Calculated properties

## TiP-type HfAs (P63/mmc), (10-11) surface
r²SCAN results
surface energy: 1.36 J/m²

## OsAl(210) surface (#221)
PBE results
surface energy: 2.61 J/m²

## Pb2TeO5(10-1) surface (#15)
r2SCAN+rVV10 results
surface energy: 0.69 J/m²

## BeZnGa6As8(110) surface (#216)
r²SCAN results
surface energy: 0.75 J/m²

## SnSiS4(111) surface (#12)
r2SCAN+rVV10 results
surface energy: 0.25 J/m²

## Ca2ZrHO2(001) surface (#129)
r2SCAN+rVV10 results
surface energy: 0.73 J/m²

## HfZr2(11-20) surface (#187)
r²SCAN results
surface energy: 1.88 J/m²

## AuTiS2(10-10) surface (#187)
PBE results
surface energy: 0.77 J/m²

## CsBaPd4As4 (P4/mmm), (001) surface
r²SCAN results
surface energy: 0.31 J/m²

## Ba2Ru2HgAs2(001) surface (#11)
r2SCAN+rVV10 results
surface energy: 0.52 J/m²

## CuHg4Te5(110) surface (#44)
PBE results
surface energy: 0.17 J/m²

## LiIrAl2(110) surface (#225)
PBE results
surface energy: 1.36 J/m²

## Pt2Ga3(10-10) surface (#164)
r2SCAN+rVV10 results
surface energy: 1.36 J/m²

## LuPt(111) surface (#221)
PBE results
surface energy: 1.29 J/m²

## B2 NiGa (Pm-3m), (111) surface, no spin
r²SCAN results
surface energy: 1.42 J/m²

## NbAs(112) surface (#109)
r²SCAN results
surface energy: 1.92 J/m²